| crystal | case | method | remark | energy change on moving the solute from its most stable bulk Cu site to the most stable segregation site (negative if bound) [eV] |
|---|---|---|---|---|
| H-doped Σ5 (310)[001] symmetric tilt grain boundary in fcc Cu | with 1.24 solute atoms per square nanometre | PBEsol | the same calculation in r2SCAN missed its lab check | -0.21 |